Calculated properties

r2SCAN+SOC gives positive charge carriers (holes) in La2GeI2 in R-3m (remark: The undoped crystal's own electrons and holes change the coefficient by 10 μV/K or more up to 10¹⁹ per cm³ at 600 K and up to 10²⁰ at 900 K, and the second set's often at heavier doping and lower temperature too. Those values, of which some even have their sign reversed, hang on the gap, and on giving electrons and holes the same relaxation time. r2SCAN usually makes a gap too narrow. HSE06 gives these bands a gap of 0.60 eV) a Seebeck coefficient α for a doping density of 1e+18/cm³ at 900 K of -205 μV K⁻¹, a Seebeck coefficient α for a doping density of 1e+19/cm³ at 900 K of -132 μV K⁻¹, a Seebeck coefficient α for a doping density of 1e+20/cm³ at 900 K of 292 μV K⁻¹ and a Seebeck coefficient α for a doping density of 1e+21/cm³ at 900 K of 192 μV K⁻¹. HSE06+SOC gives holes in Na5GaGe2 in P21/m a Seebeck coefficient α for a doping density of 1e+18/cm³ at 900 K of -174 μV K⁻¹, a Seebeck coefficient α for a doping density of 1e+19/cm³ at 900 K of 23 μV K⁻¹, a Seebeck coefficient α for a doping density of 1e+20/cm³ at 900 K of 327 μV K⁻¹ and a Seebeck coefficient α for a doping density of 1e+21/cm³ at 900 K of 165 μV K⁻¹. HSE06+SOC gives n-type carriers in KSbO2 in C2/c a Seebeck coefficient α for a doping density of 1e+18/cm³ at 900 K of -578 μV K⁻¹, a Seebeck coefficient α for a doping density of 1e+19/cm³ at 900 K of -381 μV K⁻¹ and a Seebeck coefficient α for a doping density of 1e+20/cm³ at 900 K of -192 μV K⁻¹. HSE06+SOC gives positive charge carriers (holes) in Ca4GeP4 in P42/nmc a Seebeck coefficient α for a doping density of 1e+18/cm³ at 900 K of 155 μV K⁻¹, a Seebeck coefficient α for a doping density of 1e+19/cm³ at 900 K of 495 μV K⁻¹, a Seebeck coefficient α for a doping density of 1e+20/cm³ at 900 K of 316 μV K⁻¹ and a Seebeck coefficient α for a doping density of 1e+21/cm³ at 900 K of 139 μV K⁻¹. r2SCAN+SOC predicts that n-type carriers in SnHgTl2Se4 in I-42m (remark: The undoped crystal's own electrons and holes change the coefficient by 10 μV/K or more up to 10¹⁸ per cm³ at 900 K, and the second set's often at heavier doping and lower temperature too. Those values hang on the gap, and on giving electrons and holes the same relaxation time. r2SCAN usually makes a gap too narrow. HSE06 gives these bands a gap of 0.91 eV) has a Seebeck coefficient α for a doping density of 1e+18/cm³ at 900 K of -395 μV K⁻¹, a Seebeck coefficient α for a doping density of 1e+19/cm³ at 900 K of -454 μV K⁻¹, a Seebeck coefficient α for a doping density of 1e+20/cm³ at 900 K of -266 μV K⁻¹ and a Seebeck coefficient α for a doping density of 1e+21/cm³ at 900 K of -96 μV K⁻¹. r2SCAN+SOC gives electrons in Ag3PO4 in I-42m (remark: The undoped crystal's own electrons and holes change the coefficient by 10 μV/K or more up to 10¹⁸ per cm³ at 600 K and up to 10¹⁹ at 900 K, and the second set's often at heavier doping and lower temperature too. Those values hang on the gap, and on giving electrons and holes the same relaxation time. r2SCAN usually makes a gap too narrow. HSE06 gives these bands a gap of 1.64 eV) a Seebeck coefficient α for a doping density of 1e+18/cm³ at 900 K of -172 μV K⁻¹, a Seebeck coefficient α for a doping density of 1e+19/cm³ at 900 K of -205 μV K⁻¹ and a Seebeck coefficient α for a doping density of 1e+20/cm³ at 900 K of -144 μV K⁻¹. r2SCAN+SOC predicts that positive charge carriers (holes) in ZrSe3 in Cmcm (remark: The undoped crystal's own electrons and holes change the coefficient by 10 μV/K or more up to 10¹⁹ per cm³ at 600 K and up to 10²⁰ at 900 K, and the second set's often at heavier doping and lower temperature too. Those values, of which some even have their sign reversed, hang on the gap, and on giving electrons and holes the same relaxation time. r2SCAN usually makes a gap too narrow. HSE06 gives these bands a gap of 0.91 eV) has a Seebeck coefficient α for a doping density of 1e+18/cm³ at 900 K of -202 μV K⁻¹, a Seebeck coefficient α for a doping density of 1e+19/cm³ at 900 K of -13 μV K⁻¹, a Seebeck coefficient α for a doping density of 1e+20/cm³ at 900 K of 271 μV K⁻¹ and a Seebeck coefficient α for a doping density of 1e+21/cm³ at 900 K of 123 μV K⁻¹. r2SCAN+SOC gives n-type carriers in CrYO4F in C2/m a Seebeck coefficient α for a doping density of 1e+18/cm³ at 900 K of -769 μV K⁻¹, a Seebeck coefficient α for a doping density of 1e+19/cm³ at 900 K of -571 μV K⁻¹, a Seebeck coefficient α for a doping density of 1e+20/cm³ at 900 K of -374 μV K⁻¹ and a Seebeck coefficient α for a doping density of 1e+21/cm³ at 900 K of -189 μV K⁻¹. r2SCAN+SOC gives positive charge carriers (holes) in CdSb2O6 in P-31m a Seebeck coefficient α for a doping density of 1e+18/cm³ at 900 K of 915 μV K⁻¹, a Seebeck coefficient α for a doping density of 1e+19/cm³ at 900 K of 716 μV K⁻¹, a Seebeck coefficient α for a doping density of 1e+20/cm³ at 900 K of 518 μV K⁻¹ and a Seebeck coefficient α for a doping density of 1e+21/cm³ at 900 K of 321 μV K⁻¹. r2SCAN+SOC gives positive charge carriers (holes) in Mo2CaSrO8 in I-4m2 (remark: The holes are so heavy that they may hop rather than move in bands, which the calculation assumes) a Seebeck coefficient α for a doping density of 1e+18/cm³ at 900 K of 910 μV K⁻¹, a Seebeck coefficient α for a doping density of 1e+19/cm³ at 900 K of 711 μV K⁻¹, a Seebeck coefficient α for a doping density of 1e+20/cm³ at 900 K of 513 μV K⁻¹ and a Seebeck coefficient α for a doping density of 1e+21/cm³ at 900 K of 314 μV K⁻¹. HSE06+SOC predicts that electrons in CsLaS2 in R-3m has a Seebeck coefficient α for a doping density of 1e+18/cm³ at 900 K of -670 μV K⁻¹, a Seebeck coefficient α for a doping density of 1e+19/cm³ at 900 K of -472 μV K⁻¹, a Seebeck coefficient α for a doping density of 1e+20/cm³ at 900 K of -277 μV K⁻¹ and a Seebeck coefficient α for a doping density of 1e+21/cm³ at 900 K of -110 μV K⁻¹. HSE06+SOC predicts that positive charge carriers (holes) in antiperovskite Na3OCl (remark: The holes are so heavy that they may hop rather than move in bands, which the calculation assumes) has a Seebeck coefficient α for a doping density of 1e+18/cm³ at 900 K of 934 μV K⁻¹, a Seebeck coefficient α for a doping density of 1e+19/cm³ at 900 K of 735 μV K⁻¹, a Seebeck coefficient α for a doping density of 1e+20/cm³ at 900 K of 537 μV K⁻¹ and a Seebeck coefficient α for a doping density of 1e+21/cm³ at 900 K of 339 μV K⁻¹.